Simulation summary

With HSE06, we obtain for the (311) surface of GaMo4Te4Se4 (F-43m) (ending in Mo over 2 Se and Mo, from the bulk band edges) a conduction band minimum below the vacuum level of 3.47 eV.
With HSE06, we obtain for the (3 1 1) face of VRuAs (No. 216) (terminated by Ru over As, from the bulk band edges) a conduction band minimum below the vacuum level of 3.29 eV.
With r2SCAN, we obtain for the (1 1 -1) face of Cu2Ga2Se3S (No. 5) (terminated by GaSe2 over Cu, from the bulk band edges) a conduction band minimum below the vacuum level of 4.38 eV.
With r²SCAN+rVV10, we obtain for the (110) surface of MgBeSn2As4 (I-4) (ending in As over MgSn, from the bulk band edges) a conduction band minimum below the vacuum level of 4.08 eV.
With r2SCAN, we obtain for the (1 0 0) face of Ba4Mg(CN2)4F2 (No. 14) (terminated by N over C, from the bulk band edges) a conduction band minimum below the vacuum level of 1.71 eV.
Calculations on the (1 1 0) face of HfGe2O6 (No. 15) (terminated by GeO2 over O, from the bulk band edges) with HSE06 yield a conduction band minimum below the vacuum level of 3.18 eV.
Calculations on the (1 0 0) face of Ag2S2O7 (No. 2) (terminated by O over O, O and 2 Ag, from the bulk band edges) with r2SCAN yield a conduction band minimum below the vacuum level of 3.97 eV.
Calculations on the (1 0 0) face of marcasite FeTe2 (No. 58) (terminated by Te over Fe, from the bulk band edges) with HSE06 yield a conduction band minimum below the vacuum level of 4.16 eV.
With r2SCAN, we obtain for the (0 1 0) face of Pd(SeO3)2 (No. 14) (terminated by O over O, Se, O and Pd, from the bulk band edges) a conduction band minimum below the vacuum level of 7.70 eV.
With r2SCAN, we obtain for the (10-11) surface of K2Pb(OH)6 (R-3) (ending in H over O, from the bulk band edges) a conduction band minimum below the vacuum level of 3.33 eV.
With HSE06, we obtain for the (0001) face of alpha-NaAsF6 (terminated by half a plane of Na over 3 F, from the bulk band edges) a conduction band minimum below the vacuum level of 3.48 eV.
Calculations on the (100) surface of LaPtO3 (Pbcm) (ending in LaO2 over O, from the bulk band edges) with r2SCAN yield a conduction band minimum below the vacuum level of 4.63 eV.